{"formula": "VTi2CN2", "sg": "P-3m1, trigonal", "case": "uniaxial [0001] strain of +1.6%", "xc": "DFT-PBEsol", "remark": "doubtful", "DOS near EF (about ±0.2 eV) [states/eV per atom]": 0.485}
{"formula": "TaScLa2", "sg": "Pmm2, orthorhombic", "case": "fixed La2ScV cell", "xc": "DFT-PBEsol", "DOS near EF (about ±0.2 eV) [states/eV per atom]": 1.678, "mean Fermi velocity ⟨vF⟩ [10⁵ m/s]": 2.036}
{"formula": "ordered Zr0.5Ti0.5Si", "sg": "Pmmm, orthorhombic", "xc": "DFT-r2SCAN", "DOS near EF (about ±0.2 eV) [states/eV per atom]": 0.459, "mean Fermi velocity ⟨vF⟩ [10⁵ m/s]": 4.966}
{"formula": "InTaS2", "sg": "P-6m2, hexagonal", "case": "uniaxial [1-100] strain of +0.5%", "xc": "AM05", "DOS near EF (about ±0.2 eV) [states/eV per atom]": 0.313, "mean Fermi velocity ⟨vF⟩ [10⁵ m/s]": 5.097}
{"formula": "PtNbSe2Te2", "sg": "Pm, monoclinic", "xc": "PBE+D3(BJ)", "DOS near EF (about ±0.2 eV) [states/eV per atom]": 0.564}
{"formula": "L10 PtZn", "sg": "P4/mmm", "case": "-0.5% biaxial strain in the (001) plane", "xc": "WC", "DOS near EF (about ±0.2 eV) [states/eV per atom]": 0.228, "mean Fermi velocity ⟨vF⟩ [10⁵ m/s]": 11.07}
{"formula": "WP2", "sg": "Cmc21", "xc": "DFT-PBE", "DOS near EF (about ±0.2 eV) [states/eV per atom]": 0.188}
{"formula": "InBP2", "sg": "C2/m, monoclinic", "xc": "SCAN", "DOS near EF (about ±0.2 eV) [states/eV per atom]": 0.230}